DFT results

compound  symmetry  system  theory  remark  result
Na3LiZr2O6  C2/m  -  G0W0 with spin-orbit coupling  -  computed E_gap 6.99 eV
erbium zinc selenide Er2ZnSe4  #166  -  r²SCAN  4f levels left out  computed E_gap 1.54 eV
MoB2S4 (01-11)  #156  -  r2SCAN+rVV10  may be polar  surface energy 0.99 J/m2
Zr2SnO5  P21/c  -  r2SCANh  -  V/N 12.9 Å³ per atom
Ta14HgTe2Se2  #115  -  r2SCAN+rVV10  -  formation energy from the elements -0.23 eV atom⁻¹
Y-Tc-Ga compound Y2Tc3Ga  #194  -  r²SCAN  -  V/N 18.4 Å³ per atom
manganese rhodium oxide Mn4Rh6O19  #2  -  r²SCAN  -  K0 231 GPa
Ta4GeC3 (10-10)  #194  -  GGA-PBEsol  -  electron work function 3.78 eV
TiCuAg2  Pmmn  (100) surface  r²SCAN  -  surface energy 1.41 J/m2
sodium tantalum carbide Na2Ta6C7  #164  -  r²SCAN  -  V/N 12.9 Å³ per atom
NaSc8(NH)(NH2)3F20  #6  -  an optimally tuned hybrid (PBE-based)  -  optimally tuned αSR 30.1 %; Wannier spread Ω of the orbital used for tuning 2.01 Å²
BaThSiO5  #14  -  r²SCAN  -  formation energy from the elements -3.49 eV atom⁻¹
BaMg3Ga2Ge2O10Cl2  #2  -  HSE06 with spin-orbit coupling where it matters, at 300 K  -  electron density-of-states effective mass (HSE06) 0.44 m₀
cesium zirconium titanium oxide Cs2ZrTi3O9  #176  -  r²SCAN  -  K0 51 GPa
Zr4SnB2N2 (10-12)  #187  -  r²SCAN  -  surface energy 1.84 J/m2
Ta2Nb3O11Cl2  #38  -  r2SCAN+D4  -  ρ_calc 5.24 g cm⁻³; energy relative to competing phases 57 meV atom⁻¹; D(EF) 0.21 per eV per atom